Task: estimate the r2SCAN on HSE06 geometries result for As on N's site next to P on N's site in wurtzite GaN in P63mc (charge +1, spin 1/2, about C1 symmetry, nucleus: As with 4 Ga at 2.29 to 2.35 Å, part of the defect and with the most spin).
Answer: CQ(⁷⁵As) 153 MHz and spin density integrated over the atom's Voronoi cell 0.283 electrons

Task: estimate the r2SCAN on HSE06 geometries result for antisite Ga on the As sublattice next to antisite Ga on the As sublattice in zinc-blende GaAs in F-43m (charge +1, spin 1/2, about Cs symmetry, nucleus: As with 4 Ga at 2.45 to 2.47 Å, 3.39 Å from the atom with the most spin, mean of 2 alike) (remark: the ground state is unsure).
Answer: CQ(⁷⁵As) 45.4 MHz and spin density integrated over the atom's Voronoi cell 0.058 electrons